Computed values

Within HSE06 with spin–orbit coupling, monoclinic Ge3As2P (space group C2/m, no. 12) is found to have an intrinsic thermopower at 600 K of -12 μV/K and an intrinsic thermopower at 900 K of -37 μV/K.

tetragonal ScV2O4 (space group I41/amd, no. 141) was studied in r²SCAN with spin–orbit coupling, where its magnetic anisotropy energy density equals -0.44 MJ/m³ and its magneto-crystalline anisotropy energy E_MCA equals -0.11 meV per magnetic atom.

tetragonal Ta2FePd9 (space group P4/mmm, no. 123) was studied in r²SCAN with spin–orbit coupling, where its orbital moment μL of Fe for spins parallel to the c axis equals 0.048 μ_B.

H vacancy in C16H14N4O6 (space group P21/c) (site 4e at 0.29 0.14 0.99, in equilibrium with the phases into which the crystal would decompose) was studied in r²SCAN+rVV10 with HSE06 band edges (remark: further charges may be stable), where its defect formation energy E^f for a mid-gap Fermi level equals 1.80 eV.

Within r²SCAN+rVV10 with HSE06 band edges, a S substitutional on O in orthorhombic Ba3Sb2O (space group Pbam, no. 55) (at the chemical potential limit most favorable to the defect) is found to have a defect formation energy E^f for a mid-gap Fermi level of 0.30 eV.

monoclinic Rb3Ag2CuCl8 (space group C2/m, no. 12) was studied in r²SCAN+U+rVV10, where its formation energy equals -1.30 eV/atom.

I-42d CdSnAs2(110) on Fm-3m PbSe(110) was studied in r²SCAN+rVV10 with HSE06 band edges, where its conduction-band edge of CdSnAs2 above that of PbSe equals -0.03 eV.

DyCrO3 (space group Pnma) was studied in r2SCAN meta-GGA, where its Neel point ignoring 4f magnetism equals 93 K, its molecular-field ordering temperature without the contribution of the 4f moments equals 130 K, its paramagnetic Curie temperature θp with 4f moments omitted equals -139 K, its magnon band width equals 24 meV and its largest spin-wave velocity equals 8.1 km s⁻¹.